Computed values

[HSE06] Y6Ga2Al in P-62m, (10-10) surface, 13.5 Å film (remark: doubtful: it includes the strain energy of another functional's geometry): surface energy = 0.95 J/m2
[r²SCAN+rVV10] Ge2 Pb1 Sr2 (100) in Cmmm, film 4.0 angstroms in thickness: surface energy = 0.90 J/m2
[r2SCAN] Al2 Ga2 In1 P5 (010) in Cm, film 3.9 angstroms in thickness: surface energy = 0.72 J/m2
[BEEF-vdW] Ge2 Ni1 Sr1 (112̄0) in R3̄m, film 8.0 angstroms in thickness (remark: doubtful: it includes the strain energy of another functional's geometry): surface energy = 0.78 J/m2